(103) T2-Ta5SiB2 surface / r²SCAN / surface energy: 3.28 J/m2
SrAlSiN3 (Cc) / r²SCAN / net moment: 0.00 μB/atom
Na2S(111) (Fm-3m)/Sr2TiO4(001) (I4/mmm) / r2SCAN+rVV10 with HSE06 band edges / valence offset (film less substrate): 0.0470 eV / conduction offset (film less substrate): 0.0984 eV
Cu2O(111) (Pn-3m) grown on ZnGa2O4(111) (Fd-3m), coincidence cell 2 / r2SCAN+rVV10 / work of separation: 1.90 J/m² / shortest distance across: 1.88 Å / interface dipole: 0.748 eV
β-Al0.5In0.25Ga1.25O3–β-(AlxGa1−x)2O3 (x = 0.375) heterointerface on a (010) β-Ga2O3 substrate / a dielectric-dependent hybrid+SOC (remark: this method failed a lab check: barrier for holes) / hole barrier from the first layer into the second: 0.0675 eV
Na2S5(011) (Pnma) grown on Na2HgO2(001) (I4/mmm) / r2SCAN+rVV10 / work of separation: 0.244 J/m² / shortest distance across: 2.24 Å / interface dipole: 0.662 eV
Sc3Hf3BeGe2 (P-62m) / GGA-PBEsol / bulk modulus: 99 GPa
Zr(0001) on Sr-ended SrHfO3(010) (orthorhombic perovskite structure) / r2SCAN+rVV10 with HSE06 band edges / electron barrier: 1.18 eV
MnSb(10-10) (P63/mmc) grown on GeS(001) (Pnma) / r2SCAN+rVV10 (remark: this method failed a lab check: work of separation) / work of separation: 0.417 J/m²
Fm-3m PtIn2(111) on P63/m Si3N4(10-10), fit 2 / r2SCAN+rVV10 (remark: this method failed a lab check: work of separation) / work of separation: 1.87 J/m²
R-3m SrZrN2(10-14) on P2/c ScTaO4(010) / r2SCAN+rVV10 / work of separation: 1.40 J/m² / shortest distance across: 2.16 Å / interface dipole: -1.87 eV
AgCd2GaS4(100) (Pmn21)/SnO2(110) (P42/mnm) / r2SCAN+rVV10 with HSE06 band edges / valence offset (film less substrate): 2.10 eV / conduction offset (film less substrate): 1.47 eV
NdCd(110) (Pm-3m) grown on CdF2(110) (Fm-3m) / r2SCAN+rVV10 (remark: this method failed a lab check: work of separation) / work of separation: 2.40 J/m²
Bi2O2Se(101) (I4/mmm)/Bi2O2Te(101) (I4/mmm) / r2SCAN+rVV10 with HSE06 band edges / valence offset (film less substrate): -0.785 eV / conduction offset (film less substrate): -0.0380 eV
I4/mcm TiSb2(112) on P63mc AlN(0001)B, fit 4 / r2SCAN+rVV10 with HSE06 band edges (remark: this method failed a lab check: a barrier's change between two metals on one substrate) / electron barrier: 2.54 eV / hole barrier: 3.11 eV
MgO(100) (Fm-3m) grown on CuAlS2(110) (I-42d) / r2SCAN+rVV10 / work of separation: 0.572 J/m² / shortest distance across: 1.79 Å / interface dipole: -1.32 eV